{"compound": "C₂SiTi₃", "space_group": "P6₃/mmc", "system": "Rhᵢ diffusion", "method": "DFT (r2SCAN)", "Bader charge of Rh (in the lowest state) [e]": -1.54, "magnetic moment of Rh (in the lowest state) [μB]": 0, "relaxation volume (in the lowest state) [Å³]": 12.6, "shortest Rh-Si distance (in the lowest state) [Å]": 2.28, "shortest Rh-Ti distance (in the lowest state) [Å]": 2.49}